We ran HSE06 on a (110) film of RbScO2 (≈10-Å-thick layer with the outermost Rb substituted by Na, indices in the ordered crystal's lattice basis) and found that its VBM depth below vacuum is 5.72 eV.

When the (100) face of tetragonal Na2MgSnSe4 (I-4) (6.9 Å thick film) is calculated with HSE06, the VBM depth below vacuum is 6.35 eV.